Calculated properties

| Crystal | Symmetry | measured | Functional | Bulk modulus [GPa] |
|---|---|---|---|---|
| MnIr4 | #87 | - | r²SCAN | 298 |
| Zr2Rh6B | #225 | - | r²SCAN | 237 |
| Ca2Pt6Si3 | #189 | - | r²SCAN | 147 |
| Y12Co6Ge | Im-3 | - | r²SCAN | 56 |
| CaCo2H6 | P6/mmm | - | r²SCAN | 78 |
| FeGaAl | #47 | - | r²SCAN | 110 |
| CaAlSiH | #156 | - | r²SCAN | 58 |
| rocksalt NaH | - | bulk modulus = 19 GPa (NaCl) | r²SCAN | 24 |
| AgGa2Te3I | #1 | - | r²SCAN | 24 |
| rhombohedral Cr2Se3 | R-3 | - | r²SCAN | 62 |
| Ba3Ti3O8 | #12 | - | r²SCAN | 145 |
| SrBeF4 | #14 | - | r²SCAN+rVV10 | 62 |